CoTeO3 (cobalt tellurite) (Pnma, no. 62); r2SCAN+U shifted to the HSE06 gap; refractive index at 589 nm (along a) 2.19; refractive index at 589 nm (along b) 2.33; refractive index at 589 nm (along c) 2.27
BaTi2TeO8 (C2/m, no. 12); r2SCAN shifted to the HSE06 gap; refractive index at 589 nm (along b) 1.80; refractive index at 589 nm (nearly perpendicular to the bc plane) 1.81; refractive index at 589 nm (at 9° from c) 1.96
Na3MnOS3 (Cmc2_1, no. 36); r2SCAN shifted to the HSE06 gap; refractive index at 589 nm (along a) 2.91; refractive index at 589 nm (along b) 2.86; refractive index at 589 nm (along c) 2.21
Ac2GeBr2 (R-3m, no. 166); r2SCAN+rVV10 shifted to the HSE06 gap; refractive index at 589 nm (across c) 2.41; refractive index at 589 nm (along c) 3.31
RbLiPaS3 (Cmcm, no. 63); r2SCAN+rVV10 shifted to the HSE06 gap; refractive index at 589 nm (along a) 2.28; refractive index at 589 nm (along b) 2.07; refractive index at 589 nm (along c) 2.21
SrCd5Cl12 (C2/m); r2SCAN+rVV10 shifted to the HSE06 gap; refractive index at 589 nm (perpendicular to the ab plane) 1.82; refractive index at 589 nm (along b) 1.86; refractive index at 589 nm (along a) 1.86
Na2Cu2ThS4 (C2/m, no. 12); r2SCAN shifted to the HSE06 gap; refractive index at 589 nm (nearly perpendicular to the ab plane) 2.42; refractive index at 589 nm (along b) 2.60; refractive index at 589 nm (at 4° from a) 2.72
Ba2MnTaO6 (C2/c, no. 15); r2SCAN+U shifted to the HSE06 gap; refractive index at 589 nm (at 34° from a) 2.27; refractive index at 589 nm (along b) 2.29; refractive index at 589 nm (at 52° from c) 2.33
KHg2InSe4 (I222, no. 23); r2SCAN+rVV10 shifted to the HSE06 gap; refractive index at 589 nm (along a) 3.04; refractive index at 589 nm (along b) 2.83; refractive index at 589 nm (along c) 2.38
K2ThSnS4 (P2/m, no. 10); r2SCAN+rVV10 shifted to the HSE06 gap; refractive index at 589 nm (perpendicular to the ab plane) 2.39; refractive index at 589 nm (along b) 2.68; refractive index at 589 nm (along a) 2.81
Tl2UPu2Se6 (C2/m, no. 12); r2SCAN+rVV10 shifted to the HSE06 gap; refractive index at 589 nm (perpendicular to the ab plane) 2.60; refractive index at 589 nm (along a) 3.56; refractive index at 589 nm (along b) 3.64
C4H4O2 (P21); r2SCAN+rVV10 shifted to the HSE06 gap; refractive index at 589 nm (at 35° from a) 1.47; refractive index at 589 nm (along b) 1.83; refractive index at 589 nm (at 23° from c) 1.85
Ca(SCN)2 (calcium thiocyanate) (C2/c, no. 15); r2SCAN shifted to the HSE06 gap; refractive index at 589 nm (at 33° from c) 1.72; refractive index at 589 nm (at 33° from a) 2.10; refractive index at 589 nm (along b) 2.29
C22H24CuN4O4 (P-1); r2SCAN+rVV10 shifted to the HSE06 gap; refractive index at 589 nm (at 40° from b) 1.56; refractive index at 589 nm (at 24° from a) 1.76; refractive index at 589 nm (at 31° from c) 1.87
Mg2PH (R-3m); r2SCAN shifted to the HSE06 gap; refractive index at 589 nm (across c) 2.40; refractive index at 589 nm (along c) 2.14
TlTaOCl4 (C2, no. 5); r2SCAN+rVV10 shifted to the HSE06 gap; refractive index at 589 nm (perpendicular to the bc plane) 2.15; refractive index at 589 nm (along b) 2.17; refractive index at 589 nm (along c) 2.29
RaCu2O2 (I4_1/amd, no. 141); r2SCAN shifted to the HSE06 gap; refractive index at 589 nm (across c) 2.35; refractive index at 589 nm (along c) 2.31
Cs2SrCdSb2 (Pmc21); r2SCAN+rVV10 shifted to the HSE06 gap; refractive index at 589 nm (along a) 4.04; refractive index at 589 nm (along b) 3.59; refractive index at 589 nm (along c) 3.79
K2Na3TlBr6 (C2/m, no. 12); r2SCAN+rVV10 shifted to the HSE06 gap; refractive index at 589 nm (along b) 1.80; refractive index at 589 nm (at 52° from a) 1.81; refractive index at 589 nm (at 37° from c) 1.83
C12H11NO2S2 (P-1, no. 2); r2SCAN+rVV10 shifted to the HSE06 gap; refractive index at 589 nm (at 36° from c) 1.59; refractive index at 589 nm (at 36° from b) 1.99; refractive index at 589 nm (at 33° from a) 2.29
C10H12N2O8S2 (P-1, no. 2); r2SCAN+rVV10 shifted to the HSE06 gap; refractive index at 589 nm (at 35° from b) 1.54; refractive index at 589 nm (at 20° from c) 1.75; refractive index at 589 nm (at 29° from a) 1.77
RaSi6ON8 (Imm2); r2SCAN shifted to the HSE06 gap; refractive index at 589 nm (along a) 1.98; refractive index at 589 nm (along b) 1.99; refractive index at 589 nm (along c) 1.99
LaCuTa2O7Cl (P4/mmm, no. 123); r2SCAN shifted to the HSE06 gap; refractive index at 589 nm (across c) 2.19; refractive index at 589 nm (along c) 2.13
Cs3P2Cl9 (P-3m1, no. 164); r2SCAN+rVV10 shifted to the HSE06 gap; refractive index at 589 nm (across c) 2.22; refractive index at 589 nm (along c) 2.19
La3N2Br3 (Cmcm, no. 63); r2SCAN+rVV10 shifted to the HSE06 gap; refractive index at 589 nm (along a) 2.37; refractive index at 589 nm (along b) 2.33; refractive index at 589 nm (along c) 2.49
NdP5 (P2_1/m, no. 11); r2SCAN shifted to the HSE06 gap; refractive index at 589 nm (along c) 3.45; refractive index at 589 nm (along b) 3.79; refractive index at 589 nm (perpendicular to the bc plane) 3.81
Ag2Hf3OF12 (R-3m, no. 166); r2SCAN shifted to the HSE06 gap; refractive index at 589 nm (across c) 1.66; refractive index at 589 nm (along c) 1.68
BaBeTh2N4 (Cmcm, no. 63); r2SCAN shifted to the HSE06 gap; refractive index at 589 nm (along a) 2.77; refractive index at 589 nm (along b) 2.69; refractive index at 589 nm (along c) 2.65
BiAuO2 (C2/m); r2SCAN shifted to the HSE06 gap; refractive index at 589 nm (at 14° from a) 2.52; refractive index at 589 nm (at 23° from c) 2.60; refractive index at 589 nm (along b) 2.70
SrZnCo2F8 (P2/m, no. 10); r2SCAN+U shifted to the HSE06 gap; refractive index at 589 nm (at 23° from a) 1.50; refractive index at 589 nm (at 25° from c) 1.52; refractive index at 589 nm (along b) 1.54
TlAlF4 (thallium tetrafluoroaluminate) (I4/mcm, no. 140); r2SCAN shifted to the HSE06 gap; refractive index at 589 nm (across c) 1.73; refractive index at 589 nm (along c) 1.66
Na3UNp2N6 (C2/m, no. 12); r2SCAN shifted to the HSE06 gap; refractive index at 589 nm (along b) 2.09; refractive index at 589 nm (at 35° from c) 2.25; refractive index at 589 nm (at 14° from a) 2.43